vdW-DF-cx run on Bi3TeI (No. 160) finished: D_calc = 8.03 g/cm3, total DOS at the Fermi energy = 0.02 per eV per atom
r2SCAN+rVV10, for the best-conducting or the mean polarisation run on PdTl2Po2 (Pbam) finished: lowest plasmon energy (best-conducting or mean polarization) = 12.49 eV
HSE06 run on Ca2MnZnSb2F2 (No. 160) finished: calculated minimum direct band gap = 1.21 eV
r2SCAN+rVV10, averaged at 300 K run on sodium sulfhydrate (No. 99) finished: mean hole effective mass mh* = 1.44 m_e
r2SCAN run on Ca3Cu8Sn4 (No. 186) finished: net magnetization = 0.0 μB per atom
r2SCAN run on K2PdSe2 (No. 36) finished: D_calc = 4.07 g/cm3, energy above the convex hull of competing phases = 18 meV/atom, E_coh = 3.21 eV per atom
HSE06 run on MgZn3Ti2O8 (No. 9) finished: calculated band gap = 3.5 eV
an independent-particle absorption spectrum (r2SCAN+rVV10, shifted to HSE06's gap) run on Li2CaTeI2 (No. 160) finished: birefringence (λ = 589 nm) = 0.038, n(589 nm) = 2.10, calculated absorption onset relative to the band gap = 0.58 eV
r2SCAN+rVV10 run on Dy(OH)2Cl (No. 11), (001) face finished: surface energy = 0.4 J m-2
HSE06 run on BaGaSbO (No. 160) finished: calculated band gap = 1.3 eV
r2SCAN run on Ca5Sb2O2 (Pbam) finished: E_f = -2.1 eV per atom
r2SCAN+rVV10 run on RbGeI3 (R3c) finished: calculated Kane energy EP of the lowest direct interband transition = 2.97 eV
r2SCAN+rVV10 run on YSb2O4I (P4/mmm) finished: mean atomic volume = 17 Å^3/atom
r2SCAN+rVV10 run on Ca2AcCu3O6 (No. 12) finished: D_calc = 6.54 g/cm3, E_coh = 5.31 eV per atom, total DOS at the Fermi energy = 0.14 per eV per atom
HSE06 run on Ba2TaN3 (No. 15) finished: calculated band gap = 3.0 eV
HSE06 run on tetragonal sodium tetrathioantimonate finished: calculated minimum direct band gap = 3.10 eV